According to PBEsol, TiTe4 (space group P4/mcc) has a bulk modulus of 36 GPa.